{"formula": "gas-phase reaction Te(NEt2)2 → Te(NHEt)(NEt2) + C2H4", "xc": "transition-state theory on ωB97M-V//PBE0-D3(BJ)", "remark": "not checked against measurements", "log10[k∞(200 °C)/s⁻¹]": -16.6, "log10[k∞(300 °C)/s⁻¹]": -11.3, "log10[k∞(400 °C)/s⁻¹]": -7.7}
{"formula": "the intermediate in the aqueous cleavage of the Ge-Si bond of GeH-Si at a corner of a ten-atom cage cut from silicon and capped with H, as on a (111) face, with Si elsewhere (a cluster model of SiGe) by OH⁻", "case": "3 further explicit waters, etchant at 1 mol/L, direct path with no adduct; at this point: with the bond broken and a new group on the center", "xc": "B3LYP-D4/C-PCM", "internuclear distance of the scissile Ge–Si bond to the leaving group [angstrom]": 3.963, "Ge-O bond length (entering group) [angstrom]": 1.853, "angle between the newly formed bond and the leaving-group bond [deg]": 56}
{"formula": "hydroxylated wurtzite ZnO(0001), with 5.6 bridging OH per nm²", "case": "reaction O-H* + InEt3 → O-InEt2* + C2H6 (first ligand exchange), 1.08 nm² cell", "xc": "rev-vdW-DF2//r²SCAN+rVV10", "remark": "not checked against measurements; the polar slab has an unscreened field", "binding energy before reaction (negative if bound) [eV]": -1.50, "reaction energy from separated reactants to separated products [eV]": -1.91, "reaction energy for the lowest-energy site found, between separated reactants and separated products [eV]": -2.16, "reaction energy from separated reactants to adsorbed products, before desorption [eV]": -2.22, "ΔE_des of the gaseous product [eV]": 0.31}
{"formula": "interstitial H near the interface of amorphous HfO2 on amorphous In2O3", "case": "3.0 Å into the amorphous HfO2 from interface 2, bonded to 1 O at charge +1, bonded to 3 Hf at charge -1", "xc": "HSE", "remark": "one site in one model", "net spin moment of the cell at charge +1 [Bohr magnetons]": 0.00, "shortest interatomic distance from the H atom to a bonded neighbour, O, charge state +1 [angstrom]": 0.986, "partial charge of the hydrogen atom from intrinsic atomic orbitals, charge state +1 [e]": 0.35}
{"formula": "fluorine at the coincidence-lattice interface of iridium (111) with the aluminum-terminated (0001) face of α-phase Al₂O₃", "case": "one solute atom per 0.77 nm², matched at 3:1 surface cells, rotated by 30°, Al2O3 strained by -1.1% and -1.1%", "xc": "r²SCAN", "remark": "not checked against measurements; an idealized interface, with no sites tried inside the Al2O3; the cell's two interfaces act on each other across the thin layer", "minimum segregation energy over all sites, relative to a substitutional site in bulk Ir (negative if bound) [eV]": -2.19}
{"formula": "bare Mo(110)", "case": "reaction benzotriazole → C6H4N3* + H* (by N-H scission), 1.12 nm² cell", "xc": "r²SCAN+rVV10", "remark": "this method missed its lab check on barriers", "activation barrier relative to the adsorbed state [eV]": 0.99, "transition-state energy relative to the separated reactants [eV]": -3.10}
{"formula": "pristine cobalt (0001) substrate", "case": "C atom (in C5O5W; bonded to O and W; one of 3 alike) of reacted W(CO)6 (split into C5O5W (on Co) and CO (on Co)), coverage 1.19 per nm²", "xc": "r²SCAN ΔSCF on r²SCAN+rVV10 geometries", "remark": "its lab check passed, but had no case like this; other products may be lower", "C 1s core-level binding energy relative to EF (calibrated against one experimental peak) [eV]": 285.67}
{"formula": "chlorinated monoclinic HfO2(-111), with 9.2 Cl per nm²", "case": "reaction Hf(HCOO)* + Cl* + HCOOH(g) → Hf(HCOO)2* + HCl(g) at a top Hf atom (originally bonded to 4 O and 3 Cl), 1.31 nm² cell", "xc": "rev-vdW-DF2//r²SCAN+rVV10", "remark": "not checked against measurements; a state may be metastable; includes the strain of a crowded layer; may include a rearrangement of the surface", "reaction energy of the ligand's uptake [eV]": -0.77}
{"formula": "amorphous InGaZnO₄ cooled from the melt at 3 K/ps", "case": "O atom (of a hydroxyl; neighbours Zn at 1.96 Å (which has 4 O), In at 2.17 Å (6 O); H at 0.983 Å; 0.98 Å from the defect) at interstitial H (charge +1; as a hydroxyl; nearest metals Zn at 2.3 Å, Ga at 2.4 Å, In at 2.5 Å, In at 2.8 Å and Zn at 3.0 Å), 1 eV broadening, energy scale calibrated to ZnO's measured peak", "xc": "r²SCAN with half a core hole", "remark": "not checked against measurements; a learned potential made the glass; includes a lasting rearrangement of the glass", "O K-edge XAS peak cross-section (1st of 2 peaks) [Mb]": 0.69, "O K-edge XANES peak height (absolute cross section, 2nd of 2 peaks) [Mb]": 1.72}
{"formula": "pair of neutral Kr and La atoms in vacuum", "case": "lowest electronic state found, relative to the separate atoms", "xc": "scalar-relativistic CCSD(T)", "remark": "not checked against measurements", "interaction energy ΔE_int at 3 Å [eV]": 0.278, "interaction energy ΔE_int at 3.25 Å [eV]": 0.142, "interaction energy ΔE_int at 3.5 Å [eV]": 0.087}
{"formula": "isolated Rh adatom at an Ta-alloyed A-type step edge on Rh(111) (Ta in alternate edge sites)", "xc": "r²SCAN+rVV10", "remark": "this method missed its lab check on barriers; the program warned about an electronic state; the slab's magnetism may be an artefact; the added element's arrangement is assumed", "activation energy for adatom hopping along the foot of the step [eV]": 1.001}
{"formula": "zircon-type ZrSiO₄", "case": "zirconium vacancy (VZr), in its lowest form at each charge", "xc": "HSE", "remark": "not checked against measurements", "Ω_rel for q = -2 with EF at the valence-band maximum [Å^3]": 8.3, "Ω_rel for q = -2 with EF at the conduction-band minimum [Å^3]": -0.5, "linear strain dependence of the formation energy under in-plane biaxial tension on (001), defect charge -2, Fermi level pinned at the valence band edge [meV/%]": -102, "lowest slope of formation energy vs. tensile strain among defect orientations, uniaxial stress along [100], charge -2, Fermi level at the valence band maximum [meV/%]": -110, "max. dE_f/dε over orientations (uniaxial stress ∥ [100], tensile ε > 0, q = -2, EF = E_VBM) [meV/%]": 13}